Simulation summary

1. H-covered Si(001)-2×1, reaction SiH2(g) + H* → SiH3* (insertion in a surface bond) at a surface Si atom, 2.36 nm² cell: r2SCAN+rVV10 (remark: not checked against measurements; no saddle was found) activation barrier from the start of the path 0.00 eV
2. a-SiO2 slab with 4.1 surface OH per nm², reaction C2H3O2* + H2 → AcOH + H* at a full inhibitor layer of acetic acid (bound by AcOH + OH* → C2H3O2* + H2O; 3.4 per nm²), 1.45 nm² surface unit cell: optB88-vdW//r2SCAN+rVV10 (remark: r2SCAN+rVV10 missed its lab check on layers' densities and losses; one patch of a glass that a learned potential made; the slab has a lower form) energy barrier with respect to the adsorbed state 1.80 eV, E_TS relative to the separated reactants 1.64 eV, reaction energy to the adsorbed products, relative to the separated reactants 0.57 eV, reaction energy from the separated reactants to the separated products 1.22 eV, by-product desorption energy 0.66 eV